formula & symmetry & system & method & remark & result & experimental value \\
\hline
CrVP$_2$O$_8$F$_2$ & No. 2 & point defect Va$_\text{F}^{0}$, 28-atom cell & MGGAC & - & net spin moment of the cell 6.995 μB; largest spin moment on one atom 2.817 μB & - \\
CsVSe2 & C2/c & - & PBEsol+DMFT & - & computed band gap 0.00 eV & - \\
Ag$_6$AsPO$_8$ & No. 146 & - & PBEsol+D3 & - & mean electron effective mass 0.76 m_e & - \\
TiNb5W2Co4 & I4/mmm & - & r2SCAN meta-GGA & - & volume 15.3 Å³/atom & - \\
RhCu$_3$Ga$_3$ & No. 176 & (0001) slab, 10.3 Å film & r2SCAN meta-GGA & - & surface energy 1.13 J/m2 & - \\
Zr$_6$AlGaSe$_2$ & No. 38 & - & r2SCAN meta-GGA & - & mean distance from Ga to its 10 nearest neighbours 3.018 Å & - \\
Sn4SbP2 & R-3m & (10-11) surface, 10.5 Å film & HSE06 hybrid DFT & - & computed band gap 0.00 eV & - \\
KVS$_2$O$_8$ & No. 148 & - & AK13 & - & largest spin moment on one atom 1.960 μB & - \\
Ti$_2$C & No. 141 & point defect P$_\text{C}$, 1 in 8 & r2SCAN meta-GGA & - & density of states within about 0.4 eV of the Fermi level 0.579 states/eV per atom & - \\
Ge$_3$S$_2$I$_2$ & No. 12 & freestanding sheet, 2 layers & DFT-LDA & - & ionization energy 5.34 eV & - \\
HfV$_2$Ga$_4$ & No. 139 & (101) slab, 4.0 Å film & DFT (PBEsol) & - & work function 4.61 eV & - \\
GeSi$_7$C$_2$ & No. 8 & - & HSE06 hybrid DFT & - & density of states within about 0.4 eV of the Fermi level 0.038 states/eV per atom & - \\
Ga$_4$BAs$_3$Sb$_2$ & No. 160 & - & MACE-MPA-0 (machine-learned potential) & without LO-TO splitting & highest zone-center phonon frequency 449 cm-1 & - \\
MoWSi2Ge2 & Cmmm & - & LAK & - & density of states within about 0.4 eV of the Fermi level 0.121 states/eV per atom & - \\
CaAl$_2$O$_4$ & No. 11 & point defect Bi$_\text{Ca}$, 1 in 4 & HSE06 hybrid DFT & - & lattice constant a 5.595 Å; lattice constant b 3.771 Å; lattice constant c 7.208 Å; mean distance from the doped site to its 7 nearest neighbours 2.594 Å; change in volume per atom 3.334 % & - \\
Sc$_2$Pd$_4$ZnIn & No. 166 & - & DFT (PBEsol) & - & density of states within about 0.4 eV of the Fermi level 0.537 states/eV per atom & - \\
PbTiO$_3$ & No. 11 & point defect Bi$_\text{Pb}$, 1 in 6 & r²SCAN+rVV10 & - & net spin moment of the cell 1 μB; largest spin moment on one atom 0.167 μB & - \\
Ta$_2$VRu$_5$ & No. 55 & (100) slab, 5.3 Å film & HSE06 hybrid DFT & - & density of states within about 0.2 eV of the Fermi level 0.548 states/eV per atom & - \\
MnIr$_4$ & No. 87 & (110) slab, 12.7 Å film & DFT (PBEsol) & not the ground state & net magnetic moment 0.50 μB/atom & - \\
Cs2CaSe2 & C2/c & P substituting for Se, 1 in 12 & DFT-LDA & - & computed gap between filled and empty levels 0.192 eV & - \\
Zr$_2$CoS$_4$ & No. 8 & (010) slab, 8.9 Å film & PBEsol+DMFT & - & largest lasting moment of a d shell in the paramagnet 1.578 μB; largest instantaneous moment of a d shell 1.818 μB & - \\
CoAuAgSn$_2$ & No. 156 & - & HSE06 hybrid DFT & - & net magnetic moment 0.22 μB/atom & - \\
α-MoO3 & Pnma & As substituting for Mo, 25% As & DD-PBE0 & - & computed widest gap near the Fermi level 1.994 eV; computed gap between filled and empty levels 1.994 eV; net spin moment of the cell 1 μB; largest spin moment on one atom 0.665 μB & undoped MoO3 (Pnma): optical gap 3.1 eV (commercial sample, approximate, optical absorption edge) \\
Co2Ni3Cu & P-3m1 & (0001) surface, 12.1 Å film & r2SCAN meta-GGA & - & net magnetic moment 0.95 μB/atom & - \\